Calculated properties

F in place of O at the 180° domain wall on (010) in polar orthorhombic (Pca21) HfO2, with the tetragonal pattern reversed and the polar layers in register, which is locally Pbca, charge +1, defect at (0.25, 0.75, 0.25) of the non-polar parent's cell, 3-fold O site, one defect per 53 Å² of wall, wall moving with oxygen crossing the cation plane by LDA on r²SCAN+rVV10 geometries (remark: not checked against measurements) => DW migration barrier, defect-free, same wall area 0.840 eV
Sc in place of Zr at the 180° domain wall on (010) in polar orthorhombic (Pca21) ZrO2, with the tetragonal pattern kept and the polar layers in register, charge -1, defect at (0, 0, 0) of the non-polar parent's cell, one defect per 54 Å² of wall, wall moving with oxygen staying in its cation tetrahedron by PBEsol on r²SCAN+rVV10 geometries (remark: not checked against measurements) => DW migration barrier, defect-free, same wall area 0.098 eV